Computed values

Calculations on vapor-phase Hf(SH)2 splitting into neutral Hf(SH) and SH fragments with PBE0-D3(BJ)//ωB97X-D3(BJ) (remark: not checked against measurements) yield a bond cleavage energy at 0 K of 4.09 eV.